{"compound": "Cs3Au3As2(0001) slab", "space_group": "R-3m", "method": "PET-MAD, on structures that it relaxed and DFT didn't", "remark": "on (0001), nearest to As and Cs", "dissociative adsorption barrier of gas-phase H2 (MLIP, on MLIP-relaxed structures) [eV]": 1.83, "dissociation barrier of adsorbed H2 (MLIP, on MLIP-relaxed structures) [eV]": 1.89, "E_TS for H2 dissociation (relaxed and evaluated with an ML potential) [eV]": 1.83, "MLIP energy of adjacent coadsorbed H2 fragments (MLIP-relaxed structures) [eV]": 1.81}
{"compound": "L10 PdHg(101) slab", "method": "PET-MAD (on structures that it relaxed, not DFT)", "dissociative adsorption barrier of gas-phase H2 (MLIP, on MLIP-relaxed structures) [eV]": 0.24}